Simulation summary

compound  symmetry  functional  interband imaginary permittivity ε″ at 3 eV  interband imaginary permittivity ε″ at 5 eV
Ti3CuO  Cmcm  r²SCAN  13  6.4